## Hf2MoWSi8 [C222]
WC results
density of states within about 0.4 eV of the Fermi level: 0.299 states/eV per atom